{"formula": "Cu3HfTe4", "sg": "P-43m", "xc": "r2SCAN+rVV10", "nearest neighbours (Cu–Te) [Å]": 2.62, "nearest neighbours (Hf–Te) [Å]": 2.73}